WMoP2As2 [Cm], -1% biaxial strain in the (100) plane by DFT (PBEsol) -> volume 15.4 Å³/atom
Ba4Se3O [Pm-3m] by DFT (PBEsol) -> shear modulus (Hill average) 25.29 GPa, Young's modulus (Hill average) 63.49 GPa, elastic constant C11 98.86 GPa, elastic constant C12 15.36 GPa, elastic constant C44 17.87 GPa
Cd<sub>3</sub>MnO<sub>4</sub> [Pm-3m] by DFT (PBEsol) -> lattice constant a 4.644 Å, density 7.564 g/cm³, mean distance to the nearest neighbour 2.322 Å, shortest distance from Cd to its first shell of neighbours 2.322 Å, longest distance from Cd to its first shell of neighbours 2.322 Å
GeSi4C5 [I-4] by AM05 (remark: doubtful: it includes the strain energy of another functional's geometry) -> formation energy -0.12 eV/atom
GaAl3O6 [R3], +1.8% shear strain between [11-20] and [0001] by DFT (PBEsol) -> mean electron effective mass 0.38 m_e
germanium telluride, sheet, biaxial strain ε<sub>∥</sub> = +2% by HSE06@PBE -> electron affinity 3.34 eV
RhCu<sub>3</sub> [Cmmm], +0.75% equibiaxial strain in (001) by DFT (PBE) -> density of states within about 0.2 eV of the Fermi level 0.760 states/eV per atom, mean Fermi velocity 3.727 10⁵ m/s, energy relative to the unstrained cell 0.711 meV/atom
BaSrZr<sub>2</sub>O<sub>6</sub> [P4/mmm], -0.75% equibiaxial strain in (001) by HSE06@PBE -> calculated band gap 5.13 eV
Mg<sub>4</sub>Zn<sub>3</sub>O<sub>7</sub> [Imm2] by MACE-MPA-0+D3(BJ) (machine-learned potential) -> lowest optical phonon at the zone centre (negative if imaginary) 104.2 cm⁻¹
RuFe<sub>2</sub>Pt [P4/mmm], -0.8% strain applied along the [110] axis by DFT (PBEsol) -> volume 12.7 Å³/atom
Ge<sub>3</sub>SiO<sub>8</sub> [P2], +0.5% equibiaxial strain in (001) by PBE0@PBE -> calculated band gap 5.18 eV
NaBeAs [F-43m] by PET-MAD-S 1.6 (machine-learned potential) -> bulk modulus 62 GPa
Ti<sub>2</sub>AgAl<sub>5</sub> [P2] by PET-OMat-S (machine-learned potential) (remark: without LO-TO splitting) -> highest zone-center phonon frequency 308 cm-1
hcp osmium by DFT (LDA) -> density of states within about 0.2 eV of the Fermi level 0.576 states/eV per atom, mean Fermi velocity 8.202 10⁵ m/s
Ag<sub>3</sub>Sn [Pm-3m] by optB88-vdW -> density of states within about 0.2 eV of the Fermi level 0.315 states/eV per atom, mean Fermi velocity 11.25 10⁵ m/s
KPb<sub>2</sub>PCl<sub>2</sub> [P-6m2] by DFT (PBE) -> elastic constant C13 18.89 GPa, elastic constant C33 61.39 GPa, elastic constant C44 14.97 GPa
PbSeO3 [P21/m], +1% uniaxial strain along [100], other dimensions held by rev-vdW-DF2 -> mean distance to the nearest neighbour 1.892 Å, shortest distance from Se to its first shell of neighbours 1.721 Å, longest distance from Se to its first shell of neighbours 1.743 Å
pyrite-type platinum diantimonide [Pa-3] by PET-OMAD-S (machine-learned potential) -> bulk modulus 107 GPa
CoPt<sub>2</sub>Ni<sub>9</sub> [P4/mmm] by PET-OMat-S (machine-learned potential) -> volume 11.7 Å³/atom
CuPt-ordered InGaSb<sub>2</sub> [R3m], +2% equibiaxial strain in (11-20) by DFT (PBEsol) -> lattice constant c 22.38 Å, density 5.478 g/cm³, mean distance to the nearest neighbour 2.718 Å, shortest distance from Sb to its first shell of neighbours 2.681 Å, longest distance from Sb to its first shell of neighbours 2.858 Å, strain normal to the (11-20) plane -1.255 %
LiAsO3 [R3m] by PBE+D3(BJ) -> mean electron effective mass 0.42 m_e
ZnCd<sub>3</sub>Se<sub>2</sub>Te<sub>2</sub> [P3m1] by DFT (PBE) -> elastic constant C44 12.38 GPa, Poisson's ratio (Hill average) 0.350, longitudinal speed of sound in a polycrystal 3.282 km/s, transverse speed of sound in a polycrystal 1.575 km/s, elastic Debye temperature 167.1 K
Ti<sub>2</sub>MoPtSi<sub>4</sub> [Pm], +3% equibiaxial strain in (001) by DFT (PBEsol) -> volume 14.6 Å³/atom
Hf<sub>2</sub>S<sub>3</sub>Se [Imm2] by rev-vdW-DF2 -> formation energy -1.42 eV/atom